Calculations on Ga4Co3 (#166) with r²SCAN yield a C11 of 268 GPa, a C12 of 101 GPa, a C13 of 71.4 GPa, a C33 of 262 GPa, a C44 of 62.3 GPa and a C14 of -10.1 GPa.